According to EAM (force field), Au6CoPd in #139 has a softest optical mode frequency at q = 0 (negative if unstable) of 61.84 1/cm.